Calculated properties

Formula	Case	Functional	Remark	Result
S substituting for Al at the Σ5 (210)[001] symmetric tilt grain boundary in L12 Al3Sc	one solute atom per 1.12 nm²	GGA-PBEsol	not checked against measurements	free-surface minus interface segregation energy per solute atom (Rice-Wang, negative = embrittling), with the most stable site on either fracture surface -1.20 eV
Pt at the Σ9 symmetric tilt boundary with GB plane (114) and tilt axis [11̄0] in bcc Mo	one solute atom per 0.84 nm²	r²SCAN	only its sign was checked against measurements	change in Griffith work of interfacial separation per solute atom (Rice-Wang, negative if embrittling), solute kept at the site where cleavage finds it -0.33 eV; change in work of separation per area, solute retained at the site exposed by cleavage -0.06 J/m²
interfacial F in coherently matched Ir(111)/Ru(0001)	one solute atom per 0.77 nm², matched at 1:1 surface cells, rotated by 0°, Ru strained by 0.5% and 0.5%	RPBE	the same calculation in r2SCAN missed its lab check; an idealized interface, with no sites tried inside the Ru; the conductor would break within itself first	change in Griffith work of interfacial separation per solute atom (Rice-Wang, negative if embrittling), solute on the ruthenium fracture surface -4.57 eV
nitrogen interstitial at the Σ5 (310)[001] symmetric tilt GB in RuAl (CsCl structure type)	one solute atom per 0.84 nm²	r²SCAN	not checked against measurements	free-surface minus interface segregation energy per solute atom (Rice-Wang, negative = embrittling), with the most stable site on either fracture surface -1.05 eV; change in work of separation per unit area (solute at its most stable site on either fracture surface) -0.20 J/m²; surface segregation energy from an interstitial site in bulk RuAl, solute at its most stable site on either fracture surface (negative if bound) -1.71 eV